Crystal & Space group & Case & Method & Remark & Result \\
\hline
Ba$_{4}$Zr$_{3}$O$_{10}$ & No. 139 & (001) slab, terminated by O over Ba & r2SCAN meta-GGA & - & surface energy 0.58 J m-2 \\
La7Pd3 & P63mc & (10-10) surface, ending in La over 2 La & r2SCAN meta-GGA & - & work function 2.60 eV \\
ordered Cd$_{0.5}$Zn$_{0.5}$Te & No. 8 & Te self-interstitial (Te$_{i}$) & r²SCAN+rVV10 with HSE06 band edges & - & N$_{unpaired}$ (q = +1) 1; N$_{unpaired}$ (q = 0) 0.00 \\
Sr$_{4}$RhTaO$_{8}$ & No. 65 & Ti substituting for Ta (TiTa), at the defect's most favorable μ limit & r²SCAN with HSE06 band edges & further charges may be stable & formation energy with the Fermi level at midgap -1.02 eV \\
hafnium(IV) iodide & No. 15 & Cu interstitial defect (Cu$_{i}$) & r²SCAN+rVV10 with HSE06 band edges & - & zero-phonon line (ZPL) for hole capture at q = 0 2.17 eV; relaxation energy for hole capture in charge state 0 0.50 eV; average phonon energy for hole capture in charge state 0 14 meV; S (Huang–Rhys, lower bound) for h⁺ capture at q = 0 36.3; ΔE$_{b}$ (classical, nonradiative hole capture, q = 0) 1.42 eV; luminescence band maximum for radiative capture of a hole by the defect with charge 0 1.68 eV \\
Ba4Si23 & Pm-3n & (211) surface, ending in half a plane of Si over BaSi3 and, on the other side, ending in half a plane of Si over Si and Ba2Si3 & r2SCAN meta-GGA & - & surface energy averaged over both terminations 0.56 J m-2; average tensile surface stress (τ$_{11}$ + τ$_{22}$)/2 1.1 N/m \\
tetragonal rutile stannic oxide & - & N-Nb pair (NO–NbSn) & PBE0 & N_O–Nb_Sn(+6) may not be converged; the host may rearrange around N_O–Nb_Sn(+6) & trap level E$_{t}$ − E$_{v}$ (+6/+1) 1.04 eV \\
polar orthorhombic zirconium dioxide & - & Ta substituting for Zr (TaZr) & r²SCAN with HSE06 band edges & - & trap level E$_{t}$ − E$_{v}$ (+1/0) 4.64 eV; trap depth E$_{c}$ − E$_{t}$ (+1/0) 0.85 eV; trap level E$_{t}$ − E$_{v}$ (0/-1) 4.89 eV; trap depth E$_{c}$ − E$_{t}$ (0/-1) 0.60 eV \\